{"compound": "Si dangling bond back-bonded to two Si and one O near the HfSiO4/Si(001) interface", "system": "0.6 Å into the Si from interface 2, the lower (001) face of Si against HfSiO4, total charge 0, reaction: Si-H → H in one of that atom's back bonds", "method": "RPBE + transition-state theory with a kT/h prefactor", "remark": "one path at one site in one model; the same calculation in HSE06 missed its lab check", "log10 of the zero-point-corrected forward rate per second (at 125 °C)": -10.8, "log10 of the zero-point-corrected forward rate per second (at 400 °C)": -0.9}
{"compound": "amorphous In-Ga-Zn oxide (In:Ga:Zn = 4:1:1)", "system": "In atom (bonded to 6 O; 3.26 Å from the defect) at interstitial H (charge -1; as a hydroxyl; nearest metals Ga at 2.4 Å, In at 2.7 Å, In at 2.7 Å, In at 2.9 Å and In at 3.1 Å)", "method": "DFT-r2SCAN", "remark": "such values missed their lab check, which had only other elements; a learned potential made the glass; metals trap two of the electrons, and in HSE06 such forms are almost never as stable as charge +1; includes a lasting rearrangement of the glass", "quadrupole coupling C_Q of ¹¹⁵In [MHz]": 121, "field-gradient asymmetry η": 0.21}
{"compound": "MoOCl4···GeH2 reactant complex on the gas-phase insertion pathway to MoO(GeH2Cl)Cl3", "system": "singlet state", "method": "PBE0-D3(BJ)//ωB97X-D3(BJ)", "remark": "not checked against measurements", "enthalpy at 298 K relative to the separated reactants [kJ/mol]": -92.2}
{"compound": "otherwise clean GaAs(001) with the c(4×4)α reconstruction", "system": "reaction AsH3(g) + Cl* → AsH2* + HCl(g) (exchange with a surface group; the molecule's H atom bonds to the surface group's Cl atom, and the rest of the molecule stays on the surface) at a surface Ga atom, H on a neighbouring As, middle dimer of its block, 1.28 nm² cell", "method": "transition-state theory on rev-vdW-DF2//r2SCAN+rVV10", "remark": "not checked against measurements; a lower path may exist; the barrier may be largely the molecule's release from another site", "log10 of the rate of crossing the barrier in s⁻¹ (from the gas at 1 Torr, per free site, 400 °C)": -3.3, "log10 of the rate of crossing the barrier in s⁻¹ (from the gas at 1 Torr, per free site, 550 °C)": -2.0, "log10 of the rate of crossing the barrier in s⁻¹ (from the gas at 1 Torr, per free site, 700 °C)": -1.2, "log10 of the rate constant of crossing the barrier in s⁻¹ (from the adsorbed state, 400 °C)": 3.4, "log10 of the rate constant of crossing the barrier in s⁻¹ (from the adsorbed state, 550 °C)": 5.1, "log10 of the rate constant of crossing the barrier in s⁻¹ (from the adsorbed state, 700 °C)": 6.4}
{"compound": "amorphous ternary oxide containing indium and gallium in a mole ratio of 1 to 2", "system": "O atom (bonded to 1 In and 2 Ga at 1.82 to 2.09 Å), quenched sample no. 5, free of defects", "method": "LAK on r2SCAN geometries", "remark": "such values missed their lab check; a learned potential made the glass", "quadrupole coupling C_Q of ¹⁷O [MHz]": 3.39}
{"compound": "HfZrO4", "space_group": "Pc", "system": "F on O's site next to Ta on Hf's site, polar orthorhombic phase, Hf and Zr in alternate (001) planes, charge -2, on the O site with 2 Hf at 2.13 to 2.25 Å and 2 Zr at 2.13 to 2.26 Å, atom: Ta with 6 O at 2.02 to 2.60 Å and 1 Zr at 2.93 Å, part of the defect", "method": "r2SCAN ΔSCF", "remark": "such values missed their lab check, which had only other elements; the frozen core may make Ta's shifts 10 to 20% too large", "core-level Ta 4f binding-energy shift (relative to Ta on Hf's site at charge +1) [eV]": -3.59, "initial-state part of the Ta 4f shift (relative to Ta on Hf's site at charge +1) [eV]": -2.86, "final-state (screening) part of the Ta 4f shift (relative to Ta on Hf's site at charge +1) [eV]": -0.73}
{"compound": "the reaction SiH4* → SiH3* + H* on Si-terminated tetragonal MoSi2(112) precovered with 6.5 Br per nm²", "system": "1.24 nm² cell", "method": "RPBE//rev-vdW-DF2", "remark": "the surface itself rearranges; the layer rearranges into a higher form than its reference, and a lower one may exist; the layer has a lower arrangement that the search missed", "reverse activation barrier from the separately adsorbed products [eV]": 0.61}
{"compound": "MgZnSe2", "space_group": "P-4m2", "system": "Mn interstitial, atomically ordered alloy, each species in equilibrium with its pure elemental phase", "method": "DFT-HSE06", "remark": "a lower state may be missing; a hybrid suits this metal reservoir poorly; not checked against measurements", "formation energy with Fermi level in mid gap [eV]": 0.16, "most stable charge with Fermi level in mid gap [e]": 2, "formation energy with Fermi level at valence band top (charge +2) [eV]": -2.78, "formation energy with Fermi level at valence band top (charge +1) [eV]": -0.63}
{"compound": "N-doped Si3Ge (P-4m2, 3.12% of Ge sites substituted, 3.8×10²⁰ cm⁻³)", "system": "ordered alloy host, neutral dopants in a periodic supercell, lattice fixed at undoped r2SCAN values, Cs site, without spin-orbit coupling", "method": "LAK on r2SCAN geometries", "remark": "not checked against measurements; another form is close in energy, and other methods may prefer it", "shift on doping of the lowest level into which the valence band edge splits (majority spin) [eV]": -0.039, "spectral weight of the lowest level into which the valence band edge splits (majority spin) [%]": 58, "shift on doping of the second-lowest level into which the valence band edge splits (majority spin) [eV]": 0.034, "spectral weight of the second-lowest level into which the valence band edge splits (majority spin) [%]": 36}
{"compound": "wurtzite GaN co-doped with Sr (25% of cation sites) and Ti (25% of cation sites)", "system": "0 GPa, Ga24Sr12Ti12N48 quasirandom supercell, single configuration", "method": "DFT-HSE06", "remark": "not checked against measurements", "lattice constant a [Å]": 3.416, "lattice constant c [Å]": 5.359}
{"compound": "gaseous SbCl3(NHMe2)", "system": "name: trichloro(dimethylamine)antimony", "method": "ωB97X-D3(BJ)", "shortest Sb-Cl distance (center to ligand) [Å]": 2.342, "longest Sb-Cl distance (center to ligand) [Å]": 2.379, "Sb-N distance [Å]": 2.564, "smallest Cl-Sb-Cl angle [degrees]": 92, "largest Cl-Sb-Cl angle [degrees]": 97, "smallest Cl-Sb-N angle [degrees]": 80}
{"compound": "zirconium trialuminide", "space_group": "I4/mmm", "system": "freestanding 5.38-nm-thick (001)-oriented thin film, D0₂₃-type film of 37 atomic planes, Al termination on both sides, surface cut 2.14 Å above the first Al/Zr plane beneath, T = 300 K, I ∥ [010]", "method": "DFT-r2SCAN", "remark": "not checked against measurements", "ballistic conductance per width (Fermi level shifted by -0.2 eV) [G₀/nm]": 28.0, "ballistic conductance per width (Fermi level shifted by -0.1 eV) [G₀/nm]": 29.1, "ballistic conductance per width (Fermi level shifted by +0.1 eV) [G₀/nm]": 31.0, "ballistic conductance per width (Fermi level shifted by +0.2 eV) [G₀/nm]": 31.1}